First-principles data

compound & case & theory & restoring force on the SiBr group at t = 72.46 fs [eV/Å] & restoring force on the SiBr group at t = 84.42 fs [eV/Å] & restoring force on the SiBr group at t = 96.98 fs [eV/Å] & restoring force on the SiBr group at t = 110.08 fs [eV/Å] & restoring force on the SiBr group at t = 123.28 fs [eV/Å] \\
\hline
HBr-modified Si(100) (1.7 HBr nm⁻² added to the bare p(2×2) buckled-dimer surface) & recoil ejection of SiBr from the surface, 1.18 nm² cell, 0 K, one simulation of a 18.89 eV kick along the outward normal to the whole SiBr unit, which is anchored by 3 Si-Si bonds and whose Si sits 2.08 Å below the top atom & r²SCAN molecular dynamics & 1.61 & 1.07 & 0.70 & 0.42 & 0.22 \\